Calculated properties

1. Cu in Fm-3m, solute Co on the (111) surface, unreconstructed, with the A step (close-packed, with a square microfacet), on the vicinal (557) surface with terraces 12.4 Å wide, one Co per 7.6 Å of step, with Co in place of a top-layer Cu atom at the step's foot: PBEsol (remark: converged only to about 0.04 eV) ΔΦ relative to the clean surface 0.08 eV